Simulation summary

Q: What does r2SCAN+rVV10 give for a trigonal Sb2Te(0001)/B2 TbMg(110) junction?
A: The work of separation (WoS) is 1.98 J/m², the closest atomic contact across the interface is 2.78 Å and the ΔΦ (Sb2Te relative to TbMg) is 0.77 eV.

Q: What does r2SCAN+rVV10 with HSE06 band edges give for cubic BP(100) on h-YInO3(10-10)?
A: The valence band discontinuity ΔEv (positive if higher in BP) is 3.24 eV and the conduction band discontinuity ΔEc (positive if higher in BP) is 1.61 eV.

Task: estimate the r2SCAN+rVV10 result for a C15 ScNi2(100)/orthorhombic Co2Si(001) junction.
Answer: work of separation (WoS) 4.01 J/m², closest atomic contact across the interface 2.30 Å and ΔΦ (ScNi2 relative to Co2Si) -1.43 eV

Task: estimate the r2SCAN+rVV10 result for a SnSe(100) [Pnma]/rhombohedral RbDyO2(10-14) junction.
Answer: work of separation (WoS) 0.54 J/m², closest atomic contact across the interface 2.10 Å and interfacial dipole energy 1.75 eV

Task: estimate the r2SCAN+rVV10 result for a cubic TiCoSb(110)/cubic BAs(110) junction.
Answer: work of separation (WoS) 1.90 J/m², closest atomic contact across the interface 2.11 Å and interfacial dipole energy -1.08 eV

Q: What does r2SCAN give for ErAu in contact with GaN(0001)?
A: The energy per unit interface area is 0.65 J/m².

Q: What does r2SCAN give for the crystalline HfTi/a-HfO2 interface, with 4.5 O/nm² at the interface (remark: a learned potential made the glass)?
A: The vacuum work function of the separated metal slab is 3.985 eV and the unrelaxed interfacial separation energy per unit area is 4.077 J/m².

Task: estimate the r2SCAN+rVV10 with HSE06 band edges result for Im-3m Ra(110) on Fm-3m LaP(100) (remark: this method failed a lab check: a barrier's change between two metals on one substrate).
Answer: n-type Schottky barrier -0.50 eV and p-type Schottky barrier 0.58 eV

Task: estimate the HSE06+SOC result for the HgxZn1−xS (x = 0.625)/Hg0.0625Cd0.8125Mg0.125S interface, coherently strained to (001)-oriented Hg0.625Zn0.375S.
Answer: conduction band discontinuity ΔEc (positive if higher in Hg0.0625Cd0.8125Mg0.125S) 0.550 eV, valence band discontinuity ΔEv (positive if higher in Hg0.625Zn0.375S) 0.377 eV, calculated Eg(Hg0.625Zn0.375S) 1.237 eV and calculated Eg(Hg0.0625Cd0.8125Mg0.125S) 2.163 eV

Q: What does r2SCAN+rVV10 with HSE06 band edges give for γ-AgI(110) on cubic AlAs(110)?
A: The valence band discontinuity ΔEv (positive if higher in AgI) is -0.34 eV and the conduction band discontinuity ΔEc (positive if higher in AgI) is -0.05 eV.

Task: estimate the r2SCAN result for NiSi2 in contact with AlSb(001).
Answer: energy per unit interface area 0.84 J/m²

Q: What does r2SCAN+rVV10 give for a monoclinic HfZrO4(001) [ferroelectric hafnia (100)]/trigonal Ge2Sb2Te5(0001) junction?
A: The work of separation (WoS) is 0.33 J/m², the closest atomic contact across the interface is 3.20 Å and the interfacial dipole energy is 0.19 eV.